crystal  system  theory  remark  log10 of the reverse rate constant in s⁻¹ at 300 °C, per site at unit coverages
CH3CH2OH* dissociation to CH3CHOH* and H* on the Rh(111) surface with 1.9 preadsorbed EtCp ligands per nm²  A = 1.57 nm²  harmonic transition-state theory on RPBE//rev-vdW-DF2  -  7.8
surface reaction RuCl2(CO)3(ads) + Zn(ads) → RuCl(CO)3(ads) + ZnCl(ads) on Ru(0001)  -  harmonic transition-state theory on r2SCAN+rVV10//rev-vdW-DF2  the same calculation in rev-vdW-DF2 missed its lab check on barriers; a ligand is bound by another atom than usual; only an estimate, as no saddle converged  5.9
the reaction H2O* → OH* + H* on Mo(110) precovered with 8.9 Cl per nm²  1.12 nm² cell  harmonic transition-state theory on RPBE//rev-vdW-DF2  the layer rearranges into a higher form than its reference, and a lower one may exist; the barrier may be too high, as the path starts above the reactants' lowest state  -0.2